{"formula": "Ga6NAs5", "sg": "P3m1", "case": "with the lattice vectors of Ga6NP5", "xc": "HSE06 hybrid DFT", "computed energy band gap [eV]": 0.00}
{"formula": "Ni3Pd3InSn", "sg": "Pm", "case": "under biaxial strain of +1% in the (010) plane", "xc": "r2SCAN meta-GGA", "volume per atom [Å³/atom]": 14.6}
{"formula": "CoCu3Al3", "sg": "R3m", "xc": "HSE06 hybrid DFT", "computed energy band gap [eV]": 0.00}
{"formula": "BaTiO3", "sg": "Amm2", "xc": "MS2", "remark": "doubtful", "computed lowest direct bandgap [eV]": 2.290, "observed": "BaTiO3 (P4mm): smallest direct gap = 3.05 eV (298 K, optical absorption)"}